Calculated properties

Within HSE, Ti$_{3}$Nb$_{3}$Pb$_{2}$ [R32, rhombohedral] is found to have a theoretical E$_{g}$ of 0.0 eV. Within r2SCAN+rVV10, TiCo$_{6}$Pt$_{5}$ [Cmmm, orthorhombic] (remark: doubtful) is found to have an E$_{form}$ of -0.2 eV/atom.